Q: What does PBEsol (partly with r2SCAN force constants) + T-matrix and Boltzmann transport give for substitutional Co on the Ga site in GaAs (gallium arsenide) (defect charge -1, spin moment 3 μB, phonon-electron scattering not included) (remark: the same calculation in r2SCAN missed its lab check on dopants that give free carriers; the defect's scattering is probably a little low; leaves out scattering by the defect's spin or reorientation; the change in the bonds probably reaches beyond the atoms calculated)?
A: The concentration of defects at which the phonon thermal conductivity at 300 K falls by 10% is 8.8e+19 cm⁻³.

Q: What does HSE06 ΔSCF on r2SCAN geometries give for a Ga atom (neighbours O at 1.80, 1.85 and 1.90 Å; H at 1.58 Å; nearest metal Ga at 3.08 Å; 1.58 Å from the defect) at an O vacancy holding one H (charge +1; as H on metal; the missing O was bonded to 3 Ga; nearest metals Ga at 1.8 Å, Ga at 2.0 Å, Ga at 2.0 Å, Zn at 3.2 Å and Ga at 3.4 Å) in non-crystalline Ga-Zn oxide of metal composition Ga:Zn = 5:1 (remark: not checked against measurements; a learned potential made the glass; includes a lasting rearrangement of the glass; without the cell's charged background, about 0.2 eV higher per unit of positive charge)?
A: The EB(Ga 2p) − ⟨EB(Ga 2p, defect-free film)⟩ is -0.13 eV.

Task: estimate the LDA + Kubo-Greenwood on PBEsol geometries result for antisite disorder in Ru2Si [Pnma] (long-range order parameter 0.74, where 1 is ordered and 0 random, atoms at rest, averaged over directions) (remark: not checked against measurements).
Answer: ρ_res 173 micro-ohm cm

Task: estimate the r2SCAN+rVV10 result for the ligand transfer F* + SiCl2(CH3)2 → Cl* + SiFCl(CH3)2, which hands Cl to a top Y atom (originally bonded to 3 O and 3 F) on fluorinated bixbyite Y2O3(111) with 3.1 F/nm² (simulation cell with a 1.94 nm² cross-section parallel to the surface).
Answer: Cl-Y separation at the saddle point (bond formed in the reaction) 4.08 Å, Si-F separation at the saddle point (bond formed in the reaction) 1.94 Å, interatomic Si-Cl distance in the activated complex (bond cleaved by the reaction) 2.24 Å, length of the shortest of 3 scissile F-Y bonds in the transition-state geometry 2.45 Å, F–Y separation at the saddle point (longest of 3 bonds broken in the reaction) 2.96 Å and lower bound on ν‡, the imaginary frequency at the saddle point 77 1/cm

Task: estimate the transition-state theory on rev-vdW-DF2 with r2SCAN+rVV10's prefactor result for a single Ru adatom on bare CoSi2(111), ending in a Si-Co-Si trilayer (remark: the same calculation in r2SCAN+rVV10 missed its lab check on barriers; functionals disagree on its spin).
Answer: hopping rate per path in the easiest direction at 25 °C 8.8e-27 s⁻¹, hopping rate per path in the easiest direction at 100 °C 5.8e-19 s⁻¹, hopping rate per path in the easiest direction at 250 °C 4.7e-10 s⁻¹ and hopping rate per path in the easiest direction at 400 °C 4.1e-05 s⁻¹

Task: estimate the scalar-relativistic ωB97M-V result for a pair of neutral Zr and Ag atoms in vacuum (lowest-energy electronic solution found, classical scattering integral over the repulsive part of the pair potential, energy as ECM) (remark: not checked against measurements).
Answer: σm at 100 eV 4.80 Å², σm at 300 eV 3.09 Å², σm at 1000 eV 1.79 Å² and σm at 3000 eV 0.956 Å²

Q: What does optB88-vdW//r2SCAN+rVV10 give for the reaction MoO2Br2 → MoO2Br* + Br* at a full inhibitor layer of bis(dimethylamino)dimethylsilane (bound by SiMe2(NMe2)2 + H* → SiC4H12N* + C2H7N; 1.8 per nm²), less one molecule per cell, on a-Al2O3 slab with 7.2 surface OH per nm² (cell footprint 1.11 nm²) (remark: not checked against measurements; one patch of a glass that a learned potential made; the slab has a lower form)?
A: The transition-state energy relative to the separated reactants is -0.10 eV, the activation barrier relative to the adsorbed state is 1.38 eV, the shift of the transition-state energy by the inhibitor, inhibited less uninhibited surface, each at its best site is 0.26 eV and the E(adsorbed products) − E(separated reactants) is -0.96 eV.

Task: estimate the RPBE//rev-vdW-DF2 result for the reaction Al(C2H5)2Br* → Al(C2H5)Br* + C2H5* on Al-terminated γ-TiAl(110) (remark: no saddle, as the path falls straight to the products).
Answer: peak energy of the proposed reaction pathway with respect to the adsorbed reactant 0.00 eV and peak energy of the proposed reaction pathway with respect to the gaseous reactant -0.46 eV

Task: estimate the DD-PBE0 on HSE06 geometries result for a vacancy of C next to a vacancy of C in C [Fd-3m] (charge +1, spin 1/2, about Cs symmetry, nucleus: C with 3 C at 1.49 to 1.50 Å, 3.07 Å from the atom with the most spin, mean of 2 alike) (remark: may be spin-contaminated).
Answer: isotropic ¹³C hyperfine coupling constant 99.3 MHz, b(¹³C) (where A∥ = a + 2b) 28.7 MHz and Voronoi spin population of the atom 0.276 electrons

Task: estimate the LC-ωPBE result for a Ge dangling bond (backed by three Ge) near the interface of GeO2 on Ge(001) (0.9 Å into the Ge from interface 1, total charge 0, reaction: Ge• + HF → Ge-F + H) (remark: one path at one site in one model; a route with other bond changes is lower; more than one step, with one saddle converged; not checked against measurements).
Answer: forward activation energy 1.63 eV and barrier height for the reverse reaction 0.08 eV

Task: estimate the rev-vdW-DF2//r2SCAN+rVV10 result for the reaction Zn* + 2 F* + 2 Hacac(g) → Zn(acac)2(g) + 2 HF(g) at the added Zn atom (originally bonded to 5 F) on ZnF2(110) with an extra ZnF2 formula unit (simulation cell with a 1.65 nm² cross-section parallel to the surface) (remark: r2SCAN+rVV10 missed its lab check on which materials etch).
Answer: energy of the overall reaction per atom removed 0.99 eV

Task: estimate the DD-r2SCAN result for substitutional Tc on the Si site in low quartz (silica) (global-minimum configuration found for each charge state) (remark: the supercell may bias an open shell's anisotropy; not checked against measurements).
Answer: slope of defect formation energy vs. (001) biaxial tensile strain, charge state +1, Fermi level at VBM -2 meV/%, strain derivative of the defect formation energy for uniaxial stress along [100] (tensile strain positive), charge state +1, EF at the VBM, minimum over defect orientations -9 meV/% and max ∂E_form/∂ε for [100] uniaxial stress, tension positive, maximum taken over orientations, charge state q = +1, εF = VBM 15 meV/%